First-principles data

According to r2SCAN+rVV10, Ti6C3O4 (space group C2/m) has a largest principal plasma frequency of 5.00 eV and a largest minus smallest principal plasma frequency of 3.80 eV.